| formula | symmetry | theory | remark | result |
|---|---|---|---|---|
| MgGa2Te4 | R-3m | r²SCAN+D3(BJ) | - | harmonic mean of the directional hole effective masses 0.930 m_0 |
| Ba2Ga4Te3Se5 | Pm | DFT (r2SCAN) | - | harmonic mean of the directional hole effective masses 0.753 m_0; highest Gamma-point phonon wavenumber of the calculated cell 270.0 cm⁻¹; BaGa2Te4–BaGa2Se4 mixing energy (Cccm endmembers as reference) 12.55 meV atom⁻¹ |
| Ba2AuN | R-3m | HLE16 | doubtful | harmonic mean of the directional hole effective masses 0.772 m_0 |
| KNaCdTe2 | I-4m2 | DFT (r2SCAN) | - | harmonic mean of the directional hole effective masses 0.584 m_0 |
| Cs2SeN2 | R-3m | BEEF-vdW | - | harmonic mean of the directional hole effective masses 1.975 m_0; Voigt–Reuss–Hill shear modulus 7.11 GPa; E_Hill 17.88 GPa; elastic constant C11 21.12 GPa; elastic constant C12 8.18 GPa |
| Sr2Ca2Mg2P2BiSb | Cm | DFT (r2SCAN) | - | harmonic mean of the directional hole effective masses 0.414 m_0; highest Gamma-point phonon wavenumber of the calculated cell 304.1 cm⁻¹; SrCaMgPSb–SrCaMgPBi mixing energy (Cmc21 endmembers as reference) 0.727 meV atom⁻¹ |
| Ca4Al3GaO10 | C2/m | DFT (PBEsol) | doubtful | harmonic mean of the directional hole effective masses 1.293 m_0 |
| NaK3S2 | P-4m2 | GAM | doubtful | harmonic mean of the directional hole effective masses 3.724 m_0 |
| HgZn3Se3Te | P3m1 | hybrid DFT (HSE06) | doubtful: the gap is so narrow that the bands may be inverted | harmonic mean of the directional hole effective masses 0.175 m_0 |
| MgHgO2 | R-3m | vdW-DF-C09 | - | harmonic mean of the directional hole effective masses 1.317 m_0; elastic constant C11 142.8 GPa; elastic constant C12 47.47 GPa; elastic constant C13 55.57 GPa; elastic constant C33 395.7 GPa |
| Na3H2F | P-3m1 | TASK | doubtful | harmonic mean of the directional hole effective masses 3.070 m_0 |
| ScBi2SbSe2Te4 | Pm | mBJ | - | harmonic mean of the directional hole effective masses 1.220 m_0 |
| RbLaSeTe | R3m | mBJ | - | harmonic mean of the directional hole effective masses 0.859 m_0 |
| K2AgPO4 | I-42m | DFT (PBEsol) | - | harmonic mean of the directional hole effective masses 1.752 m_0 |
| HfSi3C4 | R3m | GFN1-xTB (tight binding) | doubtful | harmonic mean of the directional hole effective masses 2.301 m_0 |
| Cs2SbO3F | I4mm | AM05 | - | harmonic mean of the directional hole effective masses 1.486 m_0 |
| HgMg3Se3Te | P3m1 | DFT (r2SCAN) | - | harmonic mean of the directional hole effective masses 0.288 m_0 |
| RbNaCa2P2 | P4mm | DFT (r2SCAN) | - | harmonic mean of the directional hole effective masses 0.829 m_0 |
| MgHg2Cd2S5 | Imm2 | DFT (PBEsol) | - | harmonic mean of the directional hole effective masses 0.255 m_0; Voigt–Reuss–Hill shear modulus 16.90 GPa; E_Hill 46.34 GPa; ν_VRH 0.371; longitudinal wave speed c_L in a polycrystal 3.876 km/s |
| LaRhTe | F-43m | DFT (r2SCAN) | - | harmonic mean of the directional hole effective masses 0.218 m_0; Voigt–Reuss–Hill shear modulus 33.47 GPa; E_Hill 89.61 GPa; elastic constant C11 168.6 GPa; elastic constant C12 54.49 GPa |
| ScPtP | F-43m | WC | doubtful: the gap is so narrow that the bands may be inverted | harmonic mean of the directional hole effective masses 0.109 m_0 |
| LaY2Tl3Se6 | C2/m | DFT (r2SCAN) | - | harmonic mean of the directional hole effective masses 0.305 m_0; highest Gamma-point phonon wavenumber of the calculated cell 183.1 cm⁻¹; LaTlSe2–YTlSe2 mixing energy (R-3m endmembers as reference) 4.642 meV atom⁻¹ |
| LiInF4 | Cmmm | DFT (LDA) | doubtful | harmonic mean of the directional hole effective masses 1.815 m_0 |
| SnSc4S7 | P-3m1 | vdW-DF2 | - | harmonic mean of the directional hole effective masses 1.143 m_0 |
| Y2NBr3 | C2/m | hybrid DFT (HSE06) | - | harmonic mean of the directional hole effective masses 2.875 m_0 |
| Ag4C2S3O3 | Pm | DFT (PBEsol) | doubtful | harmonic mean of the directional hole effective masses 1.091 m_0 |
| BaPdTe | I4_1md | DFT (PBEsol) | doubtful | harmonic mean of the directional hole effective masses 0.436 m_0 |
| Ga5NAs4 | I-4 | optB88-vdW | doubtful: the gap is so narrow that the bands may be inverted | harmonic mean of the directional hole effective masses 0.052 m_0 |
| Sr3Sc2Cu2O5Te2 | I4/mmm | DFT (PBEsol) | - | harmonic mean of the directional hole effective masses 0.568 m_0 |
| NaScTi2O6 | R3 | DFT (PBEsol) | doubtful | harmonic mean of the directional hole effective masses 2.439 m_0 |
| Pt4SeS3 | I-42m | hybrid DFT (HSE06) | doubtful | harmonic mean of the directional hole effective masses 0.508 m_0 |
| LaLuNb2O8 | I-4 | HLE17 | doubtful | harmonic mean of the directional hole effective masses 2.678 m_0 |